Computed values

Crystal & Symmetry & Theory & Result \\
\hline
monoclinic CrPSeS₃ & C2/m, No. 12 & r2SCAN+rVV10 & RMS atomic displacement (Se, a axis, 298 K) 0.081 Å; b-axis RMS displacement of Se at 298 K 0.093 Å; 298 K rms displacement ⟨u_c²⟩^(1/2) of selenium atoms 0.114 Å; RMS atomic displacement (S, a axis, 298 K) 0.106 Å; b-axis RMS displacement of S at 298 K 0.110 Å; 298 K rms displacement ⟨u_c²⟩^(1/2) of sulfur atoms 0.120 Å \\
AgNiAuO4 & Imma & r2SCAN+U & RMS atomic displacement (Ag, a axis, 298 K) 0.132 Å; b-axis RMS displacement of Ag at 298 K 0.101 Å; 298 K rms displacement ⟨u_c²⟩^(1/2) of silver atoms 0.114 Å; RMS atomic displacement (Ni, a axis, 298 K) 0.081 Å; b-axis RMS displacement of Ni at 298 K 0.081 Å; 298 K rms displacement ⟨u_c²⟩^(1/2) of nickel atoms 0.085 Å \\
monoclinic potassium hexafluorozirconate (K₂ZrF₆) & C2/c, No. 15 & r²SCAN & RMS atomic displacement (F, a axis, 298 K) 0.126 Å; b-axis RMS displacement of F at 298 K 0.122 Å; 298 K rms displacement ⟨u_c²⟩^(1/2) of fluorine atoms 0.134 Å \\
triclinic hafnium titanate (HfTiO₄) & P1, No. 1 & r²SCAN & RMS atomic displacement (O, a axis, 298 K) 0.078 Å; b-axis RMS displacement of O at 298 K 0.077 Å; 298 K rms displacement ⟨u_c²⟩^(1/2) of oxygen atoms 0.075 Å \\
tetragonal Fe₂BaP₂ & I4/mmm, No. 139 & r²SCAN & 298 K rms displacement ⟨u_c²⟩^(1/2) of barium atoms 0.100 Å; Ba RMS displacement ⊥ c at 298 K 0.094 Å; 298 K rms displacement ⟨u_c²⟩^(1/2) of iron atoms 0.087 Å; Fe RMS displacement ⊥ c at 298 K 0.075 Å; 298 K rms displacement ⟨u_c²⟩^(1/2) of phosphorus atoms 0.087 Å; P RMS displacement ⊥ c at 298 K 0.080 Å \\
monoclinic VB₂F₈ & C2/m, No. 12 & r2SCAN+U+rVV10 & RMS atomic displacement (V, a axis, 298 K) 0.123 Å; b-axis RMS displacement of V at 298 K 0.164 Å; 298 K rms displacement ⟨u_c²⟩^(1/2) of vanadium atoms 0.101 Å; RMS atomic displacement (B, a axis, 298 K) 0.120 Å; b-axis RMS displacement of B at 298 K 0.152 Å; 298 K rms displacement ⟨u_c²⟩^(1/2) of boron atoms 0.117 Å \\
tetragonal ZnNdSbO & P4/nmm, No. 129 & r²SCAN & 298 K rms displacement ⟨u_c²⟩^(1/2) of neodymium atoms 0.090 Å; Nd RMS displacement ⊥ c at 298 K 0.080 Å; 298 K rms displacement ⟨u_c²⟩^(1/2) of zinc atoms 0.137 Å; Zn RMS displacement ⊥ c at 298 K 0.121 Å; 298 K rms displacement ⟨u_c²⟩^(1/2) of antimony atoms 0.104 Å; Sb RMS displacement ⊥ c at 298 K 0.109 Å \\
rhombohedral Sc₂CO & R3̄m, No. 166 & r²SCAN & 298 K rms displacement ⟨u_c²⟩^(1/2) of scandium atoms 0.057 Å; Sc RMS displacement ⊥ c at 298 K 0.060 Å; 298 K rms displacement ⟨u_c²⟩^(1/2) of carbon atoms 0.064 Å; C RMS displacement ⊥ c at 298 K 0.062 Å; 298 K rms displacement ⟨u_c²⟩^(1/2) of oxygen atoms 0.070 Å; O RMS displacement ⊥ c at 298 K 0.076 Å \\
orthorhombic NaKGeO₃ & Pna2₁, No. 33 & r²SCAN & RMS atomic displacement (Ge, a axis, 298 K) 0.084 Å; b-axis RMS displacement of Ge at 298 K 0.083 Å; 298 K rms displacement ⟨u_c²⟩^(1/2) of germanium atoms 0.081 Å; RMS atomic displacement (O, a axis, 298 K) 0.120 Å; b-axis RMS displacement of O at 298 K 0.112 Å; 298 K rms displacement ⟨u_c²⟩^(1/2) of oxygen atoms 0.111 Å \\
orthorhombic IrAsSe & Pca2₁, No. 29 & r²SCAN & RMS atomic displacement (Ir, a axis, 298 K) 0.049 Å; b-axis RMS displacement of Ir at 298 K 0.049 Å; 298 K rms displacement ⟨u_c²⟩^(1/2) of iridium atoms 0.049 Å; RMS atomic displacement (As, a axis, 298 K) 0.055 Å; b-axis RMS displacement of As at 298 K 0.055 Å; 298 K rms displacement ⟨u_c²⟩^(1/2) of arsenic atoms 0.055 Å \\
monoclinic Zn₂Ba₂P₂O & C2/m, No. 12 & r²SCAN & RMS atomic displacement (P, a axis, 298 K) 0.092 Å; b-axis RMS displacement of P at 298 K 0.084 Å; 298 K rms displacement ⟨u_c²⟩^(1/2) of phosphorus atoms 0.093 Å; RMS atomic displacement (O, a axis, 298 K) 0.084 Å; b-axis RMS displacement of O at 298 K 0.109 Å; 298 K rms displacement ⟨u_c²⟩^(1/2) of oxygen atoms 0.109 Å \\
trigonal Ho₂O₂CN₂ & P3̄m1, No. 164 & r²SCAN & 298 K rms displacement ⟨u_c²⟩^(1/2) of holmium atoms 0.067 Å; Ho RMS displacement ⊥ c at 298 K 0.068 Å; 298 K rms displacement ⟨u_c²⟩^(1/2) of carbon atoms 0.072 Å; C RMS displacement ⊥ c at 298 K 0.088 Å; 298 K rms displacement ⟨u_c²⟩^(1/2) of oxygen atoms 0.078 Å; O RMS displacement ⊥ c at 298 K 0.077 Å \\
rhombohedral CrAl₃Mg₂S₈ & R3̄m, No. 166 & r²SCAN & 298 K rms displacement ⟨u_c²⟩^(1/2) of sulfur atoms 0.083 Å; S RMS displacement ⊥ c at 298 K 0.082 Å \\
monoclinic Sr₂GeTe₂S₂ & P2₁/m, No. 11 & r2SCAN+rVV10 & RMS atomic displacement (Te, a axis, 298 K) 0.118 Å; b-axis RMS displacement of Te at 298 K 0.172 Å; 298 K rms displacement ⟨u_c²⟩^(1/2) of tellurium atoms 0.107 Å; RMS atomic displacement (S, a axis, 298 K) 0.115 Å; b-axis RMS displacement of S at 298 K 0.101 Å; 298 K rms displacement ⟨u_c²⟩^(1/2) of sulfur atoms 0.115 Å \\
BaCoV2O8 & P-3 & r2SCAN+U & 298 K rms displacement ⟨u_c²⟩^(1/2) of barium atoms 0.087 Å; Ba RMS displacement ⊥ c at 298 K 0.112 Å; 298 K rms displacement ⟨u_c²⟩^(1/2) of cobalt atoms 0.078 Å; Co RMS displacement ⊥ c at 298 K 0.067 Å; 298 K rms displacement ⟨u_c²⟩^(1/2) of vanadium atoms 0.081 Å; V RMS displacement ⊥ c at 298 K 0.074 Å \\
Fe2SeS3 & Pm & r²SCAN & RMS atomic displacement (Fe, a axis, 298 K) 0.052 Å; b-axis RMS displacement of Fe at 298 K 0.054 Å; 298 K rms displacement ⟨u_c²⟩^(1/2) of iron atoms 0.051 Å; RMS atomic displacement (Se, a axis, 298 K) 0.054 Å; b-axis RMS displacement of Se at 298 K 0.055 Å; 298 K rms displacement ⟨u_c²⟩^(1/2) of selenium atoms 0.053 Å \\
YZr5O12 & P1 & r²SCAN & RMS atomic displacement (Y, a axis, 298 K) 0.066 Å; b-axis RMS displacement of Y at 298 K 0.063 Å; 298 K rms displacement ⟨u_c²⟩^(1/2) of yttrium atoms 0.067 Å; RMS atomic displacement (Zr, a axis, 298 K) 0.061 Å; b-axis RMS displacement of Zr at 298 K 0.061 Å; 298 K rms displacement ⟨u_c²⟩^(1/2) of zirconium atoms 0.062 Å \\
hexagonal InPtY & P6̄2m, No. 189 & r²SCAN & 298 K rms displacement ⟨u_c²⟩^(1/2) of yttrium atoms 0.083 Å; Y RMS displacement ⊥ c at 298 K 0.089 Å; 298 K rms displacement ⟨u_c²⟩^(1/2) of platinum atoms 0.087 Å; Pt RMS displacement ⊥ c at 298 K 0.085 Å; 298 K rms displacement ⟨u_c²⟩^(1/2) of indium atoms 0.092 Å; In RMS displacement ⊥ c at 298 K 0.083 Å \\
Ti2Si & P-62m & r²SCAN & 298 K rms displacement ⟨u_c²⟩^(1/2) of titanium atoms 0.066 Å; Ti RMS displacement ⊥ c at 298 K 0.064 Å; 298 K rms displacement ⟨u_c²⟩^(1/2) of silicon atoms 0.073 Å; Si RMS displacement ⊥ c at 298 K 0.068 Å \\
trigonal AlSrIO₆ & P3̄1c, No. 163 & r²SCAN & 298 K rms displacement ⟨u_c²⟩^(1/2) of oxygen atoms 0.089 Å; O RMS displacement ⊥ c at 298 K 0.081 Å \\
AgFe2GaTe4 & I-42m & r2SCAN+rVV10 & 298 K rms displacement ⟨u_c²⟩^(1/2) of tellurium atoms 0.123 Å; Te RMS displacement ⊥ c at 298 K 0.123 Å \\
monoclinic strontium iron niobate (Sr₂FeNbO₆) & P2₁/c, No. 14 & r2SCAN+U & RMS atomic displacement (Sr, a axis, 298 K) 0.083 Å; b-axis RMS displacement of Sr at 298 K 0.090 Å; 298 K rms displacement ⟨u_c²⟩^(1/2) of strontium atoms 0.084 Å; RMS atomic displacement (Fe, a axis, 298 K) 0.062 Å; b-axis RMS displacement of Fe at 298 K 0.062 Å; 298 K rms displacement ⟨u_c²⟩^(1/2) of iron atoms 0.062 Å \\
ZrVO4F & C2/m & r²SCAN & RMS atomic displacement (Zr, a axis, 298 K) 0.069 Å; b-axis RMS displacement of Zr at 298 K 0.069 Å; 298 K rms displacement ⟨u_c²⟩^(1/2) of zirconium atoms 0.076 Å; RMS atomic displacement (V, a axis, 298 K) 0.067 Å; b-axis RMS displacement of V at 298 K 0.072 Å; 298 K rms displacement ⟨u_c²⟩^(1/2) of vanadium atoms 0.065 Å \\
tetragonal Ag₂NdGe₂ & I4/mmm, No. 139 & r²SCAN & 298 K rms displacement ⟨u_c²⟩^(1/2) of neodymium atoms 0.094 Å; Nd RMS displacement ⊥ c at 298 K 0.084 Å; 298 K rms displacement ⟨u_c²⟩^(1/2) of silver atoms 0.111 Å; Ag RMS displacement ⊥ c at 298 K 0.100 Å; 298 K rms displacement ⟨u_c²⟩^(1/2) of germanium atoms 0.082 Å; Ge RMS displacement ⊥ c at 298 K 0.096 Å \\